Calculated properties

a Ga dangling bond (backed by three N) near the interface of SiO2 on the polar faces of GaN, 0.7 Å into the GaN from interface 1, the Ga face, (0001), of GaN against SiO2, total charge 0, reaction: among the atoms of Ga• + H2S, a step that breaks Ga-O, Ga-O and S-H and forms Ga-H and Ga-S
functional: r2SCAN+rVV10
remark: one path at one site in one model; not checked against measurements
energy of the initial state relative to the neutral dangling bond alone and H2S in the gas: 0.23 eV
energy of the final state relative to the neutral dangling bond alone and H2S in the gas: -0.90 eV